Simulation summary

Compound, System, Method, d_min(O_molecule–W_surface) [Å], d_min(Mo_molecule–W_surface) [Å], "Vertical position of the precursor's Mo atom relative to the topmost non-hydrogen atom of the unperturbed layer, positive above [Å]", Bader charge of the adsorbate [e]
bare W(110), "MoOCl4 adsorbed on a full inhibitor layer of aniline (bound by aniline → C6H6N* + ½ H2; 2.0 per nm²), 1.48 nm² cell", r2SCAN+rVV10, 2.06, 2.69, -0.4, -2.65